Computed values

At the GGA-PBEsol level, substitutional indium on the germanium site (In_Ge) in hexagonal GeO2 (1 out of 9) shows a total spin magnetic moment of the cell of 1 μB and a max. atomic spin moment m_s of 0.222 μB.

According to LDA, Ta substituting for Mo (site 2 of 2) in WMoS2Se2 (space group Pm) (1 in 4) (remark: doubtful) has a total spin magnetic moment of the cell of 0.001 μB and a max. atomic spin moment m_s of 0.000 μB.

At the vdW-DF-C09 level, substitutional niobium on the molybdenum site (Nb_Mo) (next to 6 Se) in MoSeTe (space group P-6m2, hexagonal) (1 out of 8) (remark: doubtful) shows a total spin magnetic moment of the cell of 0.320 μB and a max. atomic spin moment m_s of 0.065 μB.

At the mBJ level, substitutional sulfur on the nitrogen site (S_N) (site 1 of 2) in Li16Nb2N8O (space group R-3, rhombohedral) (1 out of 8) shows a total spin magnetic moment of the cell of 1 μB and a max. atomic spin moment m_s of 0.437 μB.

According to GGA-PBEsol, Sb substituting for Te (site 4 of 5) in Zn6SeTe5 (space group P3m1) (6.67% Sb) (remark: doubtful) has a total spin magnetic moment of the cell of 0.495 μB and a max. atomic spin moment m_s of 0.064 μB.

According to r2SCAN+rVV10, substitutional rhenium on the molybdenum site (Re_Mo) in WMoS2Te2 (space group P-6m2, hexagonal) (ε_biaxial = -1.6%, strain plane (0001) in the ordered-cell basis, doping level 1/4) (remark: doubtful) has a total spin magnetic moment of the cell of 0.250 μB and a max. atomic spin moment m_s of 0.116 μB.

According to vdW-DF-C09, a neutral magnesium antisite on the titanium site (Mg_Ti) in MgB2TiO6 (space group R-3, rhombohedral) (40 atoms/cell) (remark: doubtful: a missing or small moment may come from starting with too little spin, or none) has a total spin magnetic moment of the cell of 0.000 μB and a max. atomic spin moment m_s of 0.000 μB.

According to GGA-PBE, substitutional gallium on the zinc site (Ga_Zn) (site 2 of 4) in CdZn4S4Te (space group Cm, monoclinic) (1 out of 12) (remark: doubtful: the moment doesn't fit the electron count, so bands are partly filled on this k-mesh) has a total spin magnetic moment of the cell of 0.789 μB and a max. atomic spin moment m_s of 0.212 μB.

According to vdW-DF-cx, a neutral native molybdenum interstitial (Mo_i) in molybdenite (MoS2) (space group P6_3/mmc, hexagonal) (24 atoms/cell) (remark: doubtful) has a total spin magnetic moment of the cell of 0.093 μB.

At the GGA-PBE level, I substituting for Te in pyrite-type MgTe2 (space group Pa-3) (1 in 16) shows a total spin magnetic moment of the cell of 0.991 μB and a max. atomic spin moment m_s of 0.336 μB.

According to HSE03, substitutional nitrogen on the carbon site (N_C) (site 4 of 4) in TiSi3C4 (space group P3m1, trigonal) (1 out of 16) (remark: doubtful) has a total spin magnetic moment of the cell of 0.500 μB and a max. atomic spin moment m_s of 0.138 μB.

According to r²SCAN, substitutional chlorine on the sulfur site (Cl_S) (site 2 of 2) in α-NaS (space group P-62m, hexagonal) (doped with 16.7% chlorine) (remark: doubtful) has a total spin magnetic moment of the cell of 0.200 μB and a max. atomic spin moment m_s of 0.099 μB.